First-principles data

Ta12B2N5(001) [#8] / r2SCAN / surface energy γ: 2.83 J/m2
ScCoPdSn [P4/nmm], double counting: fixed, bands: pbesol, kelvin: 600 / PBEsol+DMFT at 600 K with a fixed double counting / share of the density of states projected onto magnetic ions at the poorer gap edge in dynamical mean-field theory (0 if there is no gap or a wide band sets it): 0.00 %
Mn3Se2S [#36] / r2SCAN+rVV10 / calculated density: 4.20 g/cc / decomposition energy (negative if stable): 21 meV per atom / cohesive energy (E_coh): 4.11 eV per atom
NiAuSn2Bi4 [#156], no spin / r2SCAN+rVV10 / volume: 27.3 Å^3/atom